| Crystal | Symmetry | Theory | Result |
|---|---|---|---|
| elemental tin | R-3 | TPSS | density of states N(E) averaged over approximately E_F ± 0.2 eV 0.187 states/eV per atom |
| Hf2SrBaO6 | P4/mmm | r²SCAN | average electron effective mass 0.48 mₑ |